At the PBE+D3(BJ) level, Ca2F6Mg2O in Pmmn, No. 59 (biaxially strained by +2% in the (001) plane) shows a me* of 0.50 mₑ.